Calculated properties

formula & space group & case & method & remark & residual resistivity ρ0 [μΩ-cm] & residual resistivity per unit defect concentration [μΩ cm per % of sites] \\
\hline
tetragonal WSi2 (tungsten silicide) & I4/mmm & N atoms randomly occupying interstitial sites, concentration of 12.2 per 100 host sites, no thermal vibrations, isotropic average & r²SCAN + Kubo-Greenwood on PBEsol geometries & not checked against measurements; the true value may be far higher, owing to localization; the host has few or slow carriers, so it may be off severalfold; a cell changed shape, which a film might not allow & 551 & 45 \\
Al3Zr & Pm-3m & randomly placed Al vacancies, 5.8 per 100 lattice sites, or 8% of the Al sites, atoms at rest, averaged over directions & LDA + Kubo-Greenwood on PBEsol geometries & not checked against measurements & 35.1 & 6.1 \\